| Formula | Space group | System | Theory | Remark | Result |
|---|---|---|---|---|---|
| rhombohedral ZnMg<sub>3</sub>O<sub>4</sub> | R-3m, No. 166 | -1% [11-20] uniaxial strain | DFT (r2SCAN) | - | energy difference ΔE with respect to the unstrained lattice 0.883 meV per atom; uniaxial tensile stress (negative in compression) -3.044 GPa |
| monoclinic InScY<sub>6</sub>N<sub>8</sub> | C2/m, No. 12 | +1.5% [100] uniaxial strain | SevenNet-0 (machine-learned potential) | - | energy difference ΔE with respect to the unstrained lattice 2.339 meV per atom; uniaxial tensile stress (negative in compression) 3.543 GPa |
| InGaSeTe | Fmmm | +3.6% uniaxial strain along [100], other dimensions held | SevenNet-0 (machine-learned potential) | - | energy difference ΔE with respect to the unstrained lattice 6.624 meV per atom; uniaxial tensile stress (negative in compression) 1.975 GPa |
| Hf2ZrS5Te | P3m1 | +1.6% biaxial strain in the (0001) plane | PBE+D3(BJ) | - | energy difference ΔE with respect to the unstrained lattice 4.517 meV per atom; average in-plane normal stress (+ tensile, − compressive) 1.985 GPa |
| rhombohedral Ge<sub>3</sub>Si<sub>7</sub> | R3m, No. 160 | biaxial ε<sub>∥</sub> = -0.8%, (010) plane | GFN1-xTB (tight binding) | - | energy difference ΔE with respect to the unstrained lattice 1.521 meV per atom; average in-plane normal stress (+ tensile, − compressive) -1.326 GPa |
| trigonal AlGa<sub>2</sub>As<sub>2</sub>Sb | P3m1, No. 156 | +0.5% [11-20] uniaxial strain | PET-OMat-S (machine-learned potential) | - | energy difference ΔE with respect to the unstrained lattice 0.142 meV per atom; uniaxial tensile stress (negative in compression) 0.390 GPa |
| trigonal ScGe<sub>2</sub>SbTe<sub>5</sub> | P3m1, No. 156 | uniaxial [11-20] strain of +3.6%, laterally clamped | rev-vdW-DF2 | - | energy difference ΔE with respect to the unstrained lattice 8.771 meV per atom; uniaxial tensile stress (negative in compression) 2.616 GPa |
| tetragonal In<sub>6</sub>LaLi | P4/mmm, No. 123 | +1% [110] uniaxial strain | MACE-MPA-0 (machine-learned potential) | - | energy difference ΔE with respect to the unstrained lattice 0.362 meV per atom; uniaxial tensile stress (negative in compression) 0.450 GPa |
| hcp Ag | P6<sub>3</sub>/mmc, No. 194 | (0001)-plane biaxial strain: +3%, cell clamped out of plane | GFN1-xTB (tight binding) | - | energy difference ΔE with respect to the unstrained lattice 22.61 meV per atom; average in-plane normal stress (+ tensile, − compressive) 5.854 GPa |
| orthorhombic SnTi<sub>2</sub>Ba<sub>3</sub>O<sub>9</sub> | Cmmm, No. 65 | biaxial ε<sub>∥</sub> = -2%, (001) plane | DFT-PBE | - | energy difference ΔE with respect to the unstrained lattice 11.33 meV per atom; average in-plane normal stress (+ tensile, − compressive) -6.705 GPa |
| tetragonal Al<sub>11</sub>Ni<sub>2</sub>TaTi<sub>2</sub> | P4mm, No. 99 | biaxial ε<sub>∥</sub> = +2%, (100) plane | PET-OMat-S (machine-learned potential) | - | energy difference ΔE with respect to the unstrained lattice 7.371 meV per atom; average in-plane normal stress (+ tensile, − compressive) 3.800 GPa |
| HgSnN2 | R3m | +2.4% uniaxial strain along [11-20], other dimensions held | PET-MAD-S 1.6 (machine-learned potential) | - | energy difference ΔE with respect to the unstrained lattice 4.265 meV per atom; uniaxial tensile stress (negative in compression) 3.415 GPa |
| trigonal ZnHgS<sub>2</sub> | P3m1, No. 156 | under +6.75% shear between [1-100] and [11-20] | Stillinger-Weber (force field) | - | energy difference ΔE with respect to the unstrained lattice 9.428 meV per atom; tangential stress 1.884 GPa |
| hexagonal SnCu | P6/mmm, No. 191 | (0001)-plane biaxial strain: +2.4%, cell clamped out of plane | SevenNet-0 (machine-learned potential) | - | energy difference ΔE with respect to the unstrained lattice 11.60 meV per atom; average in-plane normal stress (+ tensile, − compressive) 3.657 GPa |
| ScCu2InO4 | P-3m1 | +1% biaxial strain in the (0001) plane | DFT-PBE | - | energy difference ΔE with respect to the unstrained lattice 1.632 meV per atom; average in-plane normal stress (+ tensile, − compressive) 1.886 GPa |
| monoclinic ZnCo<sub>3</sub>F<sub>8</sub> | P2/m, No. 10 | -1.5% [010] uniaxial strain | PET-OMat-S (machine-learned potential) | - | energy difference ΔE with respect to the unstrained lattice 0.971 meV per atom; uniaxial tensile stress (negative in compression) -1.691 GPa |
| CuTlSe2 | I-42d | +1.5% biaxial strain in the (001) plane, other dimensions held | MACE-MPA-0 (machine-learned potential) | - | energy difference ΔE with respect to the unstrained lattice 3.348 meV per atom; average in-plane normal stress (+ tensile, − compressive) 1.301 GPa |
| Ga<sub>6</sub>TeSe<sub>2</sub>S<sub>3</sub> | - | 2D sheet, uniaxial Δa/a<sub>0</sub> = +1.6% at fixed transverse dimensions, with a the shortest lattice vector | DFT (r2SCAN) | - | energy difference ΔE with respect to the unstrained lattice 1.634 meV per atom; uniaxial stress (tension positive) 1.214 N/m |
| MgCd3Zn3Se7 | R3m | +4.5% biaxial strain in the (0001) plane | DFT-PBEsol | - | energy difference ΔE with respect to the unstrained lattice 27.63 meV per atom; average in-plane normal stress (+ tensile, − compressive) 3.829 GPa; direction-averaged hole mass m<sub>h</sub> (harmonic mean) 0.655 m_e |
| tetragonal MoWO<sub>6</sub> | P4mm, No. 99 | biaxial ε<sub>∥</sub> = -0.8%, (001) plane | DFT-PBEsol | - | energy difference ΔE with respect to the unstrained lattice 2.560 meV per atom; average in-plane normal stress (+ tensile, − compressive) -3.408 GPa |
| cubic Si<sub>4</sub>GeC<sub>3</sub> | P-43m, No. 215 | (110)-plane biaxial strain: -3%, cell clamped out of plane | DFT-PBE | doubtful | energy difference ΔE with respect to the unstrained lattice 31.09 meV per atom |
| ZnGeSi₂N₄ | I-4 | -2% uniaxial strain along [001] | MACE-MPA-0 (machine-learned potential) | - | energy difference ΔE with respect to the unstrained lattice 1.275 meV per atom; uniaxial tensile stress (negative in compression) -1.743 GPa |
| orthorhombic CuNiV | Imm2, No. 44 | +1.5% [001] uniaxial strain | PET-OMat-S (machine-learned potential) | - | energy difference ΔE with respect to the unstrained lattice 1.898 meV per atom; uniaxial tensile stress (negative in compression) 3.217 GPa |
| Sb2Se2Te | - | sheet, +1.5% biaxial strain in its plane | HSE06+D3(BJ) | doubtful: it includes the strain energy of another functional's geometry | energy difference ΔE with respect to the unstrained lattice 9.798 meV per atom |